Calculated properties

| Crystal | Space group | System | Method | E_vac − E_F [eV] | measured |
|---|---|---|---|---|---|
| (131)-oriented K2Cr3Te6 surface | #12 | - | r2SCAN+rVV10 | 4.50 | - |
| (31-4)-oriented ScTi2O5 surface | #15 | - | r²SCAN | 4.16 | - |
| (201)-oriented Hf2TaGe2 surface | #127 | - | r²SCAN | 4.34 | - |
| (12-32)-oriented Zr2NiAl3 surface | #166 | - | r²SCAN | 3.90 | - |
| (100)-oriented Sc2SiS surface | #141 | - | r2SCAN+rVV10 | 4.13 | - |
| (041)-oriented Y3Ni2Ge3 surface | #63 | treated as non-magnetic | r²SCAN | 3.14 | - |
| (001)-oriented Pr2InN surface | #63 | - | r²SCAN | 2.82 | - |
| ThMn6Ga2Sn4 | P6/mmm | (0001) surface | r²SCAN | 4.74 | - |
| (102)-oriented BaInGeF surface | #129 | - | r²SCAN | 3.16 | - |
| (110)-oriented ZrTi3Ge2 surface | #107 | - | r²SCAN | 3.26 | - |
| (101)-oriented NaEr4Ge4 surface | #62 | - | r²SCAN | 3.56 | - |
| (520)-oriented Nb3Al2N surface | #213 | - | r²SCAN | 3.90 | - |
| SrCuGe | P-6m2 | (0001) surface | r²SCAN | 1.72 | - |
| (021)-oriented TbNiIn2 surface | #63 | treated as non-magnetic | r2SCAN+rVV10 | 3.88 | - |
| (11-20)-oriented TaZn2 surface | #194 | - | r²SCAN | 4.61 | - |
| Nb6AlSb | Pm-3 | (201) surface | r²SCAN | 4.00 | - |
| (103)-oriented ErNi2P2 surface | #139 | treated as non-magnetic | r²SCAN | 4.06 | - |
| (11-23)-oriented Zr3N2 surface | #167 | - | r²SCAN | 3.61 | - |
| (10-10)-oriented Sc6OsBi2 surface | #189 | - | r²SCAN | 3.25 | - |
| V2B | I4/m | (111) surface | r²SCAN | 3.92 | - |
| PdCd6 | Cmcm | (221) surface | r²SCAN | 4.05 | - |
| (11-22)-oriented HfTaFe4 surface | #164 | - | r2SCAN+rVV10 | 4.23 | - |
| (101)-oriented orthorhombic nickel monogermanide surface | - | treated as non-magnetic | r²SCAN | 4.94 | - |
| (10-1)-oriented La4Cu2O surface | #12 | - | r2SCAN+rVV10 | 2.69 | - |
| (010)-oriented CrB-type niobium monoboride surface | - | - | r²SCAN | 3.92 | NbB (Cmcm): work function = 3.58 eV (extrapolated to 0 K from linear high-temperature dependence) |
| (105)-oriented Mn4RuAl5 surface | #47 | - | r²SCAN | 4.64 | - |
| (11-1)-oriented Fe5B2 surface | #15 | - | r²SCAN | 4.28 | - |
| (021)-oriented Ca3Ag2Sn3 surface | #63 | - | r²SCAN | 2.77 | - |
| (210)-oriented Sc3TlC surface | #221 | - | r²SCAN | 3.27 | - |
| (02-21)-oriented CaY3In4 surface | #166 | - | r2SCAN+rVV10 | 3.37 | - |
| (221)-oriented A15 Zr3Sn surface | - | - | r²SCAN | 3.63 | - |
| (10-2)-oriented Y4Mg3Ir2 surface | #10 | - | LDA | 3.20 | - |